First-principles data

Q: What does HSE06-D3(BJ)//r2SCAN+rVV10 with a CCSD(T) cluster correction give for the reaction GeH4(g) + H* → GeH3* + H2(g) (exchange with a surface group; the two bonds swap partners) at a surface Si atom on Si(001)-(2×1):H at an in-plane strain of +3.0% (2.51 nm² cell) (remark: not checked against measurements)?
A: The adsorption energy before reaction, E(adsorbed) − E(separated) is -0.28 eV, the reaction energy ΔE, separated reactants → separated products is -0.29 eV, the E_rxn with the gaseous product still adsorbed, relative to the separated reactants is -0.31 eV and the energy of desorption of the gaseous product is 0.02 eV.

Task: estimate the rev-vdW-DF2//r2SCAN+rVV10 result for the etch step (*O)3Si(CH3) + H2O(g) → (*O)3Si(OH) + CH4(g) (H2O replacing CH3) on α-cristobalite SiO2(101) with 4.9 single silanols per nm² (1.63 nm² cell) (remark: not checked against measurements).
Answer: E_ads = E(surface + reactant) − E(surface) − E(reactant) -0.66 eV, overall reaction energy (isolated reactants to isolated products) -1.08 eV, energy of reaction from infinitely separated reactants to surface-bound products prior to desorption -1.23 eV and desorption energy E_des of the volatile product 0.15 eV